{"formula": "trigonal Ca3SeS2 (10-11)", "sg": "P-3m1, trigonal", "case": "top layer half a layer of Se, then Ca, from the bulk band edges", "xc": "HSE06 hybrid DFT", "electron affinity [eV]": 2.58}
{"formula": "CuAl0.375In0.625Se2", "sg": "I-42d", "case": "random alloy", "xc": "r2SCAN meta-GGA", "volume [Å³/atom]": 23.4}